Q: What does r2SCAN give for C on the Si site at the Σ11 (113)[1-10] symmetric tilt grain boundary in fluorite CoSi2 (solute on the roomiest Si site, 0.94 nm² of boundary per solute atom) (remark: not checked against measurements)?
A: The E_seg relative to a substitutional site in bulk CoSi2 (negative if bound) is 0.05 eV.